Relaxed structures from a DFT study of Au on Si's site next to interstitial Li in Si (Fd-3m)

They can include metastable forms and reference structures, such as a clean host or a free molecule. Learned potentials proposed many of the starting structures, and made any amorphous part.

A periodic cell (AuLiSi215, charge -1, net moment 1 μB), relaxed in HSE06:
217
Lattice="16.3327 0 0 0 0 16.3327 0 -16.3327 0" pbc="T T T"
Si 11.578 -15.673 0.647
Si 0.709 -15.658 0.709
Si 6.134 -15.655 0.676
Si 3.414 -12.929 0.684
Si 8.855 -12.941 0.672
Si 14.286 -12.939 0.677
Si 0.682 -10.204 0.686
Si 6.13 -10.212 0.68
Si 11.571 -10.219 0.674
Si 3.401 -7.486 0.683
Si 8.848 -7.494 0.68
Si 14.29 -7.486 0.681
Si 0.678 -4.762 0.68
Si 6.122 -4.768 0.683
Si 11.571 -4.798 0.714
Si 3.406 -2.043 0.683
Si 8.828 -2.043 0.699
Si 14.286 -2.043 0.66
Si 4.773 -14.294 2.039
Si 10.224 -14.308 2.021
Si 15.657 -14.291 2.04
Si 2.045 -11.57 2.041
Si 7.493 -11.577 2.034
Si 12.937 -11.57 2.041
Si 10.21 -8.856 2.037
Si 4.766 -8.849 2.04
Si 15.653 -8.844 2.043
Si 2.039 -6.123 2.042
Si 7.487 -6.129 2.041
Si 4.763 -3.406 2.045
Si 10.203 -3.411 2.043
Si 15.644 -3.396 2.033
Si 12.932 -0.685 2.031
Si 12.927 -6.148 2.063
Si 2.062 -0.681 2.06
Si 7.473 -0.688 2.054
Si 3.415 -15.652 3.409
Si 8.853 -15.655 3.393
Si 14.291 -15.655 3.395
Si 0.681 -12.929 3.401
Si 6.129 -12.931 3.398
Si 11.57 -12.936 3.392
Si 3.404 -10.208 3.403
Si 8.847 -10.212 3.398
Si 14.291 -10.205 3.403
Si 0.679 -7.483 3.405
Si 6.125 -7.487 3.403
Si 11.567 -7.5 3.41
Si 3.399 -4.764 3.405
Si 8.845 -4.767 3.406
Si 14.291 -4.764 3.401
Si 0.68 -2.044 3.4
Si 6.117 -2.045 3.412
Si 11.569 -2.044 3.396
Si 2.045 -14.289 4.76
Si 7.489 -14.294 4.753
Si 12.931 -14.293 4.757
Si 4.767 -11.57 4.761
Si 10.21 -11.572 4.754
Si 15.656 -11.566 4.761
Si 2.042 -8.845 4.764
Si 7.487 -8.849 4.762
Si 12.932 -8.843 4.763
Si 4.763 -6.125 4.765
Si 10.207 -6.129 4.764
Si 15.65 -6.123 4.765
Si 2.037 -3.403 4.766
Si 7.484 -3.406 4.766
Si 12.928 -3.403 4.762
Si 4.762 -0.681 4.765
Si 10.209 -0.684 4.76
Si 15.651 -0.681 4.76
Si 0.681 -15.65 6.118
Si 6.119 -15.651 6.111
Si 11.569 -15.651 6.121
Si 3.403 -12.928 6.123
Si 8.844 -12.928 6.113
Si 14.291 -12.928 6.117
Si 0.679 -10.204 6.126
Si 6.125 -10.208 6.123
Si 11.565 -10.194 6.107
Si 3.401 -7.484 6.126
Si 8.844 -7.485 6.126
Si 14.289 -7.482 6.128
Si 0.677 -4.764 6.128
Si 6.123 -4.764 6.128
Si 11.567 -4.765 6.124
Si 3.406 -2.043 6.121
Si 8.846 -2.042 6.123
Si 14.288 -2.038 6.123
Si 4.767 -14.288 7.481
Si 10.195 -14.293 7.473
Si 15.655 -14.287 7.481
Si 2.043 -11.565 7.484
Si 7.487 -11.569 7.482
Si 12.935 -11.538 7.453
Si 4.764 -8.845 7.486
Si 10.207 -8.845 7.484
Si 15.653 -8.841 7.489
Si 2.039 -6.122 7.489
Si 7.486 -6.122 7.489
Si 12.929 -6.121 7.489
Si 4.762 -3.402 7.49
Si 10.21 -3.401 7.487
Si 15.64 -3.407 7.486
Si 2.055 -0.673 7.472
Si 7.467 -0.68 7.465
Si 12.922 -0.684 7.488
Si 3.41 -15.65 8.846
Si 8.817 -15.657 8.819
Si 14.284 -15.64 8.837
Si 0.683 -12.928 8.844
Si 6.125 -12.928 8.845
Si 11.541 -12.867 8.782
Si 3.401 -10.203 8.848
Si 8.842 -10.202 8.844
Si 14.291 -10.203 8.847
Si 6.123 -7.483 8.848
Si 11.566 -7.483 8.849
Si 3.401 -4.764 8.85
Si 0.714 -2.06 8.814
Si 6.128 -2.043 8.847
Si 0.675 -7.476 8.852
Si 8.848 -4.762 8.851
Si 14.275 -4.753 8.861
Si 11.557 -2.035 8.855
Si 12.847 -14.228 10.137
Si 2.048 -14.286 10.204
Si 7.486 -14.29 10.202
Si 4.766 -11.565 10.204
Si 10.196 -11.561 10.209
Si 15.653 -11.571 10.207
Si 2.039 -8.84 10.207
Si 7.484 -8.843 10.207
Si 12.93 -8.844 10.209
Si 4.763 -6.122 10.21
Si 10.213 -6.118 10.215
Si 15.646 -6.114 10.215
Si 2.042 -3.407 10.22
Si 7.495 -3.395 10.216
Si 12.926 -3.376 10.232
Si 4.768 -0.681 10.208
Si 10.18 -0.654 10.176
Si 15.686 -0.727 10.176
Si 11.557 -15.661 11.494
Si 6.132 -15.655 11.569
Si 0.693 -15.641 11.574
Li 14.247 -15.635 11.608
Si 3.411 -12.927 11.569
Si 8.844 -12.933 11.573
Si 14.29 -12.929 11.569
Si 0.681 -10.203 11.569
Si 6.123 -10.203 11.569
Si 11.571 -10.21 11.568
Si 3.401 -7.483 11.571
Si 8.847 -7.485 11.57
Si 14.287 -7.48 11.574
Si 0.672 -4.758 11.585
Si 6.127 -4.764 11.569
Si 11.558 -4.749 11.585
Si 3.405 -2.039 11.571
Si 8.867 -2.041 11.574
Si 14.283 -2.022 11.592
Si 4.77 -14.292 12.929
Si 10.225 -14.314 12.889
Si 7.483 -11.566 12.923
Si 12.926 -11.577 12.934
Si 2.073 -11.539 12.925
Si 4.764 -8.843 12.928
Si 10.209 -8.849 12.931
Si 15.651 -8.844 12.931
Si 2.041 -6.124 12.932
Si 7.464 -6.148 12.933
Si 12.927 -6.117 12.934
Si 4.766 -3.404 12.932
Si 15.638 -3.383 12.936
Si 2.041 -0.684 12.938
Si 7.496 -0.685 12.928
Si 15.724 -14.23 13.008
Si 10.171 -3.435 12.968
Au 12.83 -0.683 13.025
Si 3.408 -15.651 14.291
Si 8.879 -15.671 14.281
Si 14.373 -15.67 14.296
Si 11.58 -12.969 14.278
Si 0.744 -12.869 14.318
Si 6.135 -12.935 14.29
Si 3.42 -10.195 14.295
Si 8.854 -10.219 14.289
Si 14.291 -10.21 14.289
Si 0.679 -7.484 14.294
Si 6.117 -7.501 14.294
Si 11.568 -7.484 14.293
Si 3.405 -4.766 14.294
Si 8.813 -4.798 14.29
Si 14.277 -4.75 14.303
Si 11.523 -2.137 14.336
Si 0.679 -2.038 14.304
Si 6.131 -2.044 14.291
Si 7.506 -14.307 15.637
Si 12.969 -14.322 15.625
Si 10.223 -11.591 15.638
Si 15.646 -6.119 15.648
Si 2.055 -14.294 15.665
Si 4.773 -11.572 15.65
Si 15.651 -11.563 15.663
Si 7.491 -8.856 15.65
Si 2.043 -8.846 15.653
Si 12.93 -8.849 15.651
Si 4.764 -6.13 15.654
Si 10.203 -6.129 15.657
Si 2.044 -3.403 15.653
Si 7.483 -3.411 15.657
Si 12.892 -3.435 15.687
Si 4.768 -0.684 15.652
Si 10.201 -0.73 15.657
Si 15.687 -0.659 15.679

A periodic cell (AuLiSi215, charge +1, net moment 3 μB), relaxed in HSE06:
217
Lattice="16.3327 0 0 0 0 16.3327 0 -16.3327 0" pbc="T T T"
Au 6.19 -15.587 0.615
Si 3.344 -2.1 0.632
Si 11.574 -15.651 0.679
Si 0.674 -15.645 0.673
Si 3.391 -12.92 0.675
Si 8.873 -12.904 0.686
Si 14.291 -12.928 0.679
Si 0.674 -10.202 0.678
Si 6.126 -10.204 0.679
Si 11.58 -10.197 0.683
Si 3.402 -7.489 0.68
Si 8.849 -7.486 0.679
Si 14.289 -7.488 0.681
Si 0.661 -4.783 0.689
Si 6.132 -4.77 0.673
Si 11.575 -4.77 0.678
Si 8.857 -2.054 0.675
Si 14.288 -2.042 0.68
Si 10.212 -14.293 2.038
Si 15.647 -14.291 2.042
Si 2.034 -11.557 2.043
Si 7.484 -11.565 2.038
Si 12.931 -11.568 2.042
Si 4.764 -8.846 2.041
Si 10.209 -8.846 2.042
Si 15.65 -8.845 2.042
Si 2.041 -6.13 2.041
Si 7.486 -6.13 2.042
Si 12.932 -6.127 2.042
Si 4.765 -3.423 2.04
Si 10.22 -3.41 2.043
Si 15.647 -3.403 2.041
Si 2.022 -0.679 2.04
Li 4.763 -0.681 2.042
Si 12.931 -0.681 2.041
Si 4.726 -14.242 2.08
Si 7.535 -0.719 2.08
Si 14.288 -15.652 3.403
Si 8.857 -15.646 3.414
Si 0.668 -12.918 3.396
Si 6.131 -12.92 3.414
Si 11.569 -12.93 3.403
Si 3.403 -10.206 3.403
Si 8.847 -10.208 3.403
Si 14.289 -10.205 3.403
Si 0.679 -7.487 3.405
Si 6.126 -7.489 3.403
Si 11.572 -7.488 3.403
Si 3.396 -4.769 3.41
Si 8.859 -4.777 3.396
Si 14.29 -4.765 3.405
Si 0.675 -2.049 3.41
Si 11.572 -2.042 3.403
Si 3.344 -15.604 3.461
Si 6.174 -2.1 3.461
Si 1.992 -14.252 4.813
Si 7.488 -14.289 4.766
Si 12.93 -14.29 4.765
Si 4.762 -11.557 4.771
Si 10.208 -11.569 4.762
Si 15.646 -11.563 4.767
Si 2.04 -8.847 4.765
Si 7.487 -8.847 4.765
Si 12.93 -8.847 4.765
Si 4.764 -6.13 4.764
Si 10.215 -6.131 4.767
Si 15.651 -6.126 4.764
Si 7.526 -3.452 4.813
Si 2.038 -3.406 4.767
Si 12.93 -3.404 4.765
Si 4.765 -0.679 4.784
Si 10.22 -0.682 4.771
Si 15.647 -0.68 4.764
Si 0.661 -15.66 6.144
Si 6.132 -15.645 6.131
Si 11.575 -15.649 6.131
Si 3.409 -12.918 6.137
Si 8.85 -12.927 6.127
Si 14.289 -12.929 6.126
Si 0.68 -10.207 6.126
Si 6.128 -10.202 6.131
Si 11.569 -10.208 6.124
Si 3.401 -7.487 6.126
Si 8.848 -7.488 6.126
Si 14.291 -7.486 6.125
Si 0.677 -4.767 6.128
Si 6.117 -4.783 6.144
Si 11.571 -4.765 6.126
Si 3.396 -2.049 6.13
Si 8.859 -2.035 6.138
Si 14.29 -2.044 6.126
Si 4.763 -14.291 7.491
Si 10.209 -14.29 7.486
Si 15.643 -14.286 7.495
Si 2.038 -11.563 7.492
Si 7.487 -11.568 7.486
Si 12.929 -11.567 7.486
Si 4.763 -8.845 7.488
Si 10.21 -8.848 7.486
Si 15.651 -8.846 7.487
Si 2.041 -6.126 7.487
Si 7.491 -6.134 7.495
Si 12.931 -6.126 7.487
Si 4.764 -3.403 7.491
Si 10.215 -3.406 7.492
Si 15.651 -3.403 7.487
Si 2.041 -0.68 7.491
Si 7.486 -0.681 7.491
Si 12.932 -0.682 7.488
Si 3.402 -15.652 8.85
Si 8.849 -15.651 8.847
Si 14.289 -15.653 8.849
Si 0.68 -12.929 8.849
Si 6.127 -12.928 8.847
Si 11.57 -12.929 8.846
Si 3.403 -10.206 8.849
Si 8.848 -10.207 8.846
Si 14.291 -10.208 8.847
Si 0.68 -7.486 8.847
Si 6.124 -7.488 8.849
Si 11.569 -7.486 8.847
Si 3.401 -4.765 8.848
Si 8.848 -4.765 8.849
Si 14.291 -4.764 8.847
Si 0.679 -2.044 8.848
Si 6.126 -2.042 8.85
Si 11.572 -2.042 8.849
Si 2.041 -14.29 10.208
Si 7.487 -14.29 10.206
Si 12.934 -14.288 10.204
Si 4.764 -11.568 10.207
Si 10.21 -11.567 10.205
Si 15.652 -11.567 10.209
Si 2.04 -8.847 10.208
Si 7.489 -8.843 10.204
Si 12.93 -8.847 10.208
Si 4.763 -6.127 10.206
Si 10.21 -6.125 10.209
Si 15.651 -6.126 10.207
Si 2.04 -3.404 10.208
Si 7.487 -3.404 10.208
Si 12.93 -3.404 10.208
Si 4.764 -0.681 10.207
Si 10.209 -0.681 10.207
Si 15.65 -0.682 10.206
Si 6.126 -15.651 11.565
Si 11.58 -15.655 11.558
Si 0.674 -15.649 11.563
Si 3.403 -12.93 11.569
Si 8.848 -12.929 11.565
Si 14.292 -12.929 11.568
Si 0.681 -10.208 11.569
Si 6.122 -10.197 11.558
Si 11.569 -10.208 11.569
Si 3.403 -7.488 11.566
Si 8.848 -7.485 11.568
Si 14.291 -7.486 11.569
Si 0.68 -4.765 11.567
Si 6.128 -4.77 11.563
Si 11.569 -4.763 11.569
Si 3.403 -2.042 11.566
Si 8.847 -2.042 11.569
Si 14.289 -2.042 11.566
Si 4.767 -14.293 12.926
Si 10.229 -14.284 12.909
Si 15.652 -14.29 12.929
Si 2.043 -11.569 12.93
Si 12.933 -11.567 12.928
Si 7.493 -11.548 12.909
Si 4.764 -8.846 12.929
Si 10.21 -8.844 12.928
Si 15.652 -8.848 12.928
Si 2.038 -6.131 12.924
Si 7.487 -6.125 12.929
Si 12.929 -6.125 12.928
Si 4.762 -3.41 12.918
Si 10.208 -3.402 12.93
Si 15.646 -3.406 12.924
Si 2.034 -0.682 12.918
Si 7.484 -0.678 12.926
Si 12.931 -0.681 12.929
Si 8.873 -15.658 14.265
Si 14.291 -15.651 14.289
Si 3.391 -15.646 14.281
Si 0.679 -12.927 14.288
Si 6.119 -12.904 14.265
Si 11.573 -12.929 14.29
Si 3.403 -10.208 14.291
Si 8.848 -10.204 14.29
Si 14.292 -10.207 14.29
Si 0.68 -7.488 14.29
Si 6.127 -7.486 14.289
Si 11.57 -7.485 14.29
Si 3.409 -4.777 14.279
Si 8.85 -4.766 14.288
Si 14.289 -4.765 14.29
Si 6.131 -2.054 14.281
Si 0.668 -2.035 14.279
Si 11.569 -2.042 14.291
Si 2.039 -14.289 15.65
Si 7.588 -14.19 15.55
Si 10.229 -11.548 15.645
Si 12.934 -8.843 15.649
Si 15.643 -6.134 15.647
Si 1.992 -3.452 15.612
Si 7.488 -3.405 15.65
Si 4.726 -0.719 15.603
Si 12.932 -14.29 15.651
Si 4.767 -11.565 15.654
Si 15.652 -11.568 15.651
Si 2.041 -8.847 15.651
Si 7.487 -8.845 15.651
Si 4.763 -6.13 15.652
Si 10.209 -6.125 15.651
Si 12.93 -3.404 15.651
Si 10.212 -0.678 15.654
Si 15.647 -0.681 15.652

A periodic cell (AuLiSi215, net moment 2 μB), relaxed in HSE06:
217
Lattice="16.3327 0 0 0 0 16.3327 0 -16.3327 0" pbc="T T T"
Au 6.214 -15.587 0.603
Si 8.882 -12.892 0.638
Si 3.334 -2.114 0.635
Si 0.679 -15.649 0.676
Si 11.563 -15.649 0.677
Si 3.414 -12.94 0.678
Si 14.29 -12.93 0.677
Si 0.681 -10.209 0.679
Si 6.129 -10.211 0.676
Si 11.591 -10.186 0.675
Si 3.403 -7.492 0.68
Si 8.849 -7.487 0.678
Si 14.292 -7.486 0.681
Si 0.654 -4.79 0.69
Si 6.129 -4.768 0.676
Si 11.57 -4.765 0.68
Si 8.836 -2.035 0.682
Si 14.286 -2.041 0.681
Si 10.19 -14.287 2.021
Si 15.648 -14.293 2.041
Si 2.047 -11.57 2.036
Si 7.493 -11.581 2.022
Si 12.927 -11.571 2.038
Si 4.767 -8.852 2.038
Si 15.65 -8.851 2.04
Si 10.209 -8.85 2.039
Si 2.037 -6.137 2.043
Si 7.485 -6.131 2.042
Si 12.929 -6.127 2.041
Si 4.757 -3.43 2.05
Si 10.208 -3.401 2.037
Si 15.642 -3.406 2.043
Si 2.019 -0.688 2.048
Li 4.775 -0.681 2.036
Si 12.924 -0.678 2.038
Si 4.732 -14.295 2.075
Si 7.475 -0.733 2.09
Si 8.834 -15.656 3.392
Si 14.286 -15.653 3.402
Si 0.674 -12.923 3.395
Si 6.128 -12.939 3.393
Si 11.558 -12.937 3.392
Si 3.405 -10.212 3.4
Si 8.842 -10.216 3.394
Si 14.287 -10.211 3.4
Si 0.677 -7.494 3.405
Si 6.125 -7.492 3.402
Si 11.569 -7.49 3.401
Si 3.392 -4.778 3.413
Si 8.855 -4.774 3.397
Si 14.285 -4.767 3.406
Si 0.669 -2.052 3.412
Si 11.565 -2.04 3.4
Si 3.34 -15.607 3.466
Si 6.17 -2.119 3.478
Si 1.989 -14.263 4.817
Si 7.486 -14.293 4.759
Si 12.924 -14.29 4.759
Si 4.769 -11.57 4.759
Si 10.206 -11.572 4.757
Si 15.648 -11.567 4.763
Si 2.042 -8.854 4.763
Si 7.488 -8.852 4.761
Si 12.93 -8.849 4.761
Si 4.762 -6.137 4.768
Si 10.212 -6.13 4.764
Si 15.65 -6.128 4.764
Si 7.516 -3.465 4.825
Si 2.035 -3.409 4.77
Si 12.925 -3.403 4.764
Si 4.757 -0.689 4.788
Si 10.207 -0.676 4.76
Si 15.642 -0.682 4.766
Si 0.657 -15.662 6.148
Si 11.569 -15.652 6.125
Si 6.129 -15.649 6.127
Si 3.41 -12.923 6.132
Si 8.847 -12.931 6.122
Si 14.289 -12.932 6.121
Si 0.68 -10.211 6.124
Si 6.127 -10.209 6.125
Si 11.568 -10.21 6.119
Si 3.399 -7.494 6.128
Si 8.847 -7.489 6.122
Si 14.289 -7.488 6.124
Si 0.675 -4.77 6.13
Si 11.567 -4.764 6.125
Si 3.392 -2.052 6.137
Si 8.855 -2.036 6.133
Si 14.285 -2.045 6.128
Si 6.115 -4.793 6.153
Si 4.764 -14.293 7.49
Si 10.208 -14.291 7.484
Si 15.643 -14.288 7.494
Si 2.042 -11.566 7.489
Si 7.487 -11.57 7.484
Si 12.932 -11.567 7.48
Si 4.765 -8.85 7.487
Si 10.211 -8.847 7.481
Si 15.653 -8.848 7.485
Si 2.041 -6.128 7.488
Si 7.491 -6.136 7.497
Si 12.93 -6.125 7.485
Si 4.763 -3.407 7.496
Si 10.212 -3.403 7.491
Si 15.65 -3.404 7.488
Si 2.038 -0.682 7.496
Si 7.485 -0.681 7.491
Si 12.928 -0.68 7.488
Si 14.292 -15.653 8.846
Si 8.848 -15.65 8.848
Si 0.683 -12.931 8.848
Si 6.128 -12.93 8.848
Si 11.573 -12.928 8.841
Si 3.405 -10.21 8.85
Si 8.85 -10.205 8.841
Si 14.293 -10.208 8.845
Si 0.681 -7.488 8.848
Si 6.124 -7.486 8.846
Si 11.569 -7.485 8.845
Si 8.847 -4.761 8.85
Si 14.289 -4.764 8.849
Si 3.403 -15.653 8.852
Si 3.399 -4.767 8.853
Si 0.677 -2.045 8.854
Si 6.125 -2.041 8.852
Si 11.568 -2.04 8.851
Si 2.045 -14.29 10.212
Si 7.49 -14.288 10.21
Si 12.942 -14.287 10.196
Si 4.767 -11.57 10.21
Si 10.214 -11.564 10.199
Si 15.657 -11.567 10.206
Si 2.044 -8.848 10.208
Si 7.491 -8.834 10.194
Si 12.932 -8.845 10.205
Si 4.765 -6.127 10.21
Si 10.211 -6.12 10.207
Si 15.653 -6.125 10.208
Si 2.042 -3.403 10.214
Si 7.488 -3.399 10.213
Si 12.93 -3.401 10.209
Si 4.767 -0.678 10.213
Si 10.208 -0.678 10.211
Si 15.65 -0.68 10.211
Si 11.589 -15.647 11.549
Si 6.13 -10.185 11.545
Si 0.681 -15.652 11.569
Si 6.128 -15.649 11.573
Si 3.411 -12.936 11.577
Si 8.856 -12.921 11.56
Si 14.297 -12.928 11.565
Si 0.686 -10.21 11.569
Si 11.572 -10.205 11.566
Si 3.404 -7.489 11.569
Si 8.85 -7.48 11.565
Si 14.292 -7.485 11.569
Si 0.68 -4.764 11.571
Si 6.126 -4.765 11.568
Si 11.568 -4.758 11.57
Si 3.405 -2.04 11.572
Si 8.841 -2.032 11.579
Si 14.287 -2.039 11.571
Si 4.783 -14.285 12.944
Si 10.24 -14.284 12.897
Si 15.654 -14.29 12.93
Si 2.047 -11.571 12.931
Si 12.939 -11.565 12.925
Si 7.494 -11.53 12.891
Si 4.766 -8.849 12.929
Si 10.214 -8.838 12.924
Si 15.657 -8.846 12.927
Si 2.041 -6.13 12.926
Si 7.487 -6.124 12.929
Si 12.931 -6.12 12.927
Si 4.769 -3.4 12.93
Si 10.206 -3.397 12.932
Si 15.648 -3.402 12.927
Si 2.047 -0.675 12.931
Si 7.491 -0.661 12.946
Si 12.926 -0.678 12.931
Si 6.164 -12.886 14.248
Si 3.415 -15.653 14.303
Si 8.876 -15.608 14.26
Si 14.29 -15.65 14.29
Si 0.684 -12.931 14.291
Si 11.577 -12.921 14.282
Si 3.41 -10.215 14.295
Si 8.857 -10.199 14.281
Si 14.297 -10.205 14.288
Si 0.682 -7.488 14.291
Si 6.128 -7.487 14.289
Si 11.573 -7.48 14.288
Si 3.409 -4.773 14.283
Si 8.847 -4.762 14.291
Si 14.288 -4.76 14.292
Si 0.673 -2.035 14.283
Si 6.126 -2.035 14.3
Si 11.558 -2.031 14.298
Si 12.927 -14.288 15.648
Si 7.556 -14.198 15.57
Si 4.782 -11.58 15.644
Si 10.243 -11.533 15.644
Si 2.044 -8.851 15.65
Si 7.49 -8.849 15.648
Si 12.943 -8.835 15.647
Si 15.641 -6.135 15.648
Si 1.985 -3.461 15.623
Si 10.189 -0.66 15.648
Si 2.047 -14.292 15.652
Si 15.654 -11.57 15.651
Si 4.764 -6.13 15.653
Si 10.209 -6.124 15.651
Si 7.486 -3.4 15.653
Si 12.924 -3.399 15.65
Si 4.725 -0.726 15.659
Si 15.648 -0.681 15.653

A periodic cell (AuLiSi215, charge -1, net moment 1 μB), relaxed in HSE06:
217
Lattice="16.3327 0 0 0 0 16.3327 0 -16.3327 0" pbc="T T T"
Si 8.851 -12.925 0.631
Si 3.373 -2.074 0.634
Si 11.559 -15.654 0.676
Si 0.684 -15.645 0.677
Au 6.222 -15.552 0.679
Si 3.371 -12.903 0.707
Si 14.288 -12.931 0.677
Si 0.66 -10.189 0.681
Si 6.123 -10.218 0.676
Si 11.582 -10.196 0.672
Si 3.404 -7.49 0.68
Si 8.847 -7.49 0.677
Si 14.293 -7.484 0.679
Si 0.668 -4.777 0.688
Si 6.133 -4.763 0.677
Si 11.588 -4.784 0.68
Si 8.874 -2.076 0.703
Si 14.288 -2.041 0.68
Si 4.688 -14.281 2.033
Si 10.175 -14.301 2.021
Si 15.649 -14.291 2.042
Si 7.476 -11.601 2.023
Si 12.921 -11.575 2.038
Si 2.014 -11.54 2.036
Si 4.764 -8.854 2.039
Si 10.203 -8.857 2.039
Si 15.639 -8.841 2.042
Si 2.041 -6.132 2.043
Si 7.487 -6.13 2.042
Si 12.937 -6.137 2.042
Si 10.237 -3.431 2.036
Si 15.646 -3.403 2.043
Si 7.492 -0.762 2.026
Si 12.923 -0.68 2.039
Si 4.77 -3.415 2.053
Si 2.033 -0.674 2.053
Li 4.805 -0.636 2.059
Si 8.822 -15.692 3.374
Si 14.285 -15.653 3.401
Si 0.668 -12.917 3.401
Si 6.084 -12.949 3.379
Si 11.549 -12.946 3.386
Si 3.398 -10.208 3.404
Si 8.832 -10.228 3.386
Si 14.281 -10.211 3.4
Si 0.676 -7.489 3.405
Si 6.124 -7.492 3.401
Si 11.567 -7.496 3.4
Si 3.4 -4.77 3.407
Si 8.86 -4.777 3.4
Si 14.288 -4.767 3.405
Si 0.676 -2.045 3.407
Si 11.569 -2.047 3.403
Si 3.332 -15.57 3.466
Si 6.204 -2.114 3.465
Si 7.473 -14.303 4.725
Si 1.977 -14.264 4.827
Si 12.919 -14.292 4.758
Si 4.768 -11.567 4.76
Si 10.2 -11.578 4.753
Si 15.641 -11.566 4.765
Si 7.485 -8.858 4.758
Si 12.926 -8.852 4.763
Si 2.04 -8.848 4.766
Si 4.764 -6.133 4.766
Si 10.212 -6.136 4.765
Si 15.652 -6.125 4.766
Si 7.514 -3.467 4.826
Si 2.04 -3.405 4.766
Si 12.929 -3.404 4.765
Si 4.764 -0.68 4.765
Si 10.206 -0.676 4.756
Si 15.645 -0.681 4.766
Si 11.569 -15.659 6.124
Si 6.129 -15.648 6.117
Si 3.404 -12.918 6.132
Si 8.833 -12.945 6.103
Si 14.282 -12.932 6.121
Si 0.677 -10.209 6.124
Si 6.119 -10.206 6.127
Si 11.562 -10.215 6.117
Si 3.399 -7.488 6.129
Si 8.845 -7.495 6.121
Si 14.289 -7.489 6.124
Si 0.679 -4.765 6.129
Si 11.569 -4.767 6.124
Si 3.402 -2.043 6.123
Si 8.859 -2.04 6.132
Si 14.289 -2.045 6.128
Si 0.649 -15.657 6.156
Si 6.12 -4.796 6.155
Si 4.764 -14.293 7.484
Si 10.202 -14.293 7.475
Si 15.635 -14.287 7.499
Si 2.04 -11.564 7.491
Si 7.484 -11.576 7.475
Si 12.926 -11.569 7.482
Si 10.208 -8.852 7.482
Si 4.764 -8.845 7.49
Si 15.651 -8.847 7.486
Si 2.043 -6.123 7.49
Si 7.49 -6.142 7.499
Si 12.931 -6.126 7.486
Si 4.764 -3.403 7.49
Si 10.214 -3.405 7.49
Si 15.654 -3.402 7.49
Si 2.042 -0.681 7.49
Si 7.485 -0.681 7.484
Si 12.932 -0.68 7.489
Si 3.405 -15.652 8.85
Si 8.847 -15.652 8.845
Si 0.68 -12.93 8.849
Si 6.126 -12.931 8.845
Si 11.565 -12.932 8.838
Si 8.846 -10.213 8.838
Si 14.29 -10.209 8.845
Si 0.681 -7.486 8.849
Si 11.568 -7.488 8.845
Si 8.848 -4.765 8.848
Si 14.292 -4.764 8.848
Si 6.126 -2.04 8.849
Si 11.572 -2.042 8.85
Si 14.291 -15.654 8.85
Si 3.403 -10.206 8.851
Si 6.124 -7.486 8.85
Si 3.403 -4.761 8.853
Si 0.684 -2.042 8.853
Si 2.044 -14.288 10.21
Si 7.488 -14.29 10.209
Si 12.939 -14.289 10.194
Si 4.765 -11.569 10.208
Si 10.208 -11.57 10.2
Si 15.654 -11.566 10.208
Si 2.043 -8.845 10.211
Si 7.489 -8.839 10.193
Si 12.931 -8.847 10.207
Si 4.767 -6.123 10.211
Si 10.211 -6.123 10.208
Si 15.654 -6.123 10.21
Si 2.047 -3.397 10.217
Si 7.49 -3.401 10.209
Si 12.933 -3.401 10.21
Si 4.769 -0.676 10.213
Si 10.21 -0.68 10.207
Si 15.655 -0.678 10.212
Si 11.592 -15.649 11.546
Si 6.129 -10.186 11.546
Si 0.684 -15.651 11.572
Si 6.129 -15.649 11.577
Si 3.41 -12.935 11.575
Si 8.852 -12.925 11.565
Si 14.292 -12.929 11.565
Si 0.684 -10.208 11.571
Si 11.569 -10.209 11.565
Si 3.405 -7.485 11.572
Si 8.849 -7.486 11.564
Si 14.293 -7.485 11.569
Si 0.684 -4.761 11.571
Si 6.128 -4.763 11.57
Si 11.57 -4.761 11.571
Si 3.41 -2.035 11.58
Si 8.844 -2.036 11.574
Si 14.293 -2.04 11.571
Si 4.78 -14.28 12.944
Si 10.242 -14.293 12.895
Si 15.652 -14.289 12.929
Si 2.046 -11.57 12.932
Si 12.934 -11.567 12.927
Si 7.485 -11.535 12.895
Si 4.764 -8.849 12.93
Si 10.211 -8.844 12.926
Si 15.656 -8.845 12.93
Si 2.045 -6.123 12.93
Si 7.489 -6.127 12.928
Si 12.933 -6.121 12.93
Si 4.78 -3.393 12.936
Si 10.208 -3.4 12.931
Si 15.656 -3.399 12.93
Si 2.056 -0.664 12.94
Si 7.498 -0.666 12.943
Si 12.929 -0.68 12.93
Si 14.29 -15.65 14.291
Si 3.426 -15.648 14.316
Si 8.883 -15.615 14.257
Si 0.682 -12.932 14.292
Si 6.163 -12.893 14.258
Si 11.571 -12.926 14.283
Si 3.411 -10.217 14.298
Si 8.852 -10.206 14.283
Si 14.294 -10.206 14.288
Si 0.685 -7.484 14.291
Si 6.127 -7.488 14.29
Si 11.573 -7.485 14.287
Si 3.415 -4.764 14.286
Si 8.848 -4.766 14.291
Si 14.294 -4.759 14.291
Si 0.682 -2.03 14.287
Si 6.132 -2.027 14.311
Si 11.561 -2.034 14.298
Si 12.924 -14.292 15.65
Si 7.53 -14.246 15.554
Si 7.486 -8.853 15.65
Si 12.939 -8.839 15.649
Si 2.01 -3.435 15.633
Si 2.05 -14.279 15.658
Si 4.769 -11.59 15.653
Si 10.226 -11.552 15.65
Si 15.651 -11.568 15.651
Si 2.042 -8.85 15.65
Si 4.767 -6.127 15.655
Si 10.211 -6.128 15.651
Si 15.649 -6.128 15.65
Si 7.499 -3.4 15.656
Si 12.928 -3.402 15.65
Si 4.787 -0.668 15.67
Si 10.188 -0.676 15.652
Si 15.651 -0.678 15.655
